{"compound": "Fe2RhNi9", "space_group": "P4/mmm", "method": "DFT (PBEsol)", "density of states within about 0.4 eV of the Fermi level [states/eV per atom]": 1.116, "spin polarisation near the Fermi level [%]": -48.98, "largest spin moment on one atom [μB]": 2.882}
{"compound": "Mo2Ti3Hf3N8", "space_group": "#10", "method": "DFT (PBEsol)", "density of states within about 0.4 eV of the Fermi level [states/eV per atom]": 0.476}
{"compound": "LaScPd2", "space_group": "P4/mmm", "system": "neutral La-on-Pd antisite, 32-atom cell", "method": "DFT (PBEsol)", "density of states within about 0.4 eV of the Fermi level [states/eV per atom]": 0.872}
{"compound": "RhNiAl2", "space_group": "P4/mmm", "method": "DFT (PBEsol)", "density of states within about 0.4 eV of the Fermi level [states/eV per atom]": 0.460}
{"compound": "MoTi4Si3", "space_group": "#65", "method": "optPBE-vdW", "density of states within about 0.4 eV of the Fermi level [states/eV per atom]": 0.804}
{"compound": "Sn2PdPt3La2", "space_group": "#156", "method": "DFT (PBEsol)", "density of states within about 0.4 eV of the Fermi level [states/eV per atom]": 0.579}
{"compound": "AuNi2Sc", "space_group": "#123", "system": "neutral antisite scandium on the gold sublattice, simulation box of 32 atoms", "method": "vdW-DF3-opt1", "density of states within about 0.4 eV of the Fermi level [states/eV per atom]": 0.357}
{"compound": "GaIn3MgBa", "space_group": "#156", "method": "DFT (PBEsol)", "density of states within about 0.4 eV of the Fermi level [states/eV per atom]": 0.501, "energy of mixing from BaMgGa4 and BaMgIn4 in the P6/mmm structure [meV/atom]": 15.89}
{"compound": "Nb2Cr3Al", "space_group": "R-3m", "system": "neutral Al-on-Cr antisite, 24-atom cell", "method": "r²SCAN+rVV10", "density of states within about 0.4 eV of the Fermi level [states/eV per atom]": 0.673}
{"compound": "AuCu4In", "space_group": "F-43m", "system": "Cd substituting for In, 1 in 4", "method": "DFT (PBEsol)", "density of states within about 0.4 eV of the Fermi level [states/eV per atom]": 0.340}
{"compound": "CuAgIrY3Mg3", "space_group": "#143", "method": "vdW-DF-C09", "density of states within about 0.4 eV of the Fermi level [states/eV per atom]": 0.760}
{"compound": "Y4GeBi2Te", "space_group": "P2/m", "system": "neutral Bi vacancy (site 1 of 2), 32-atom cell", "method": "DFT (PBEsol)", "density of states within about 0.4 eV of the Fermi level [states/eV per atom]": 0.308}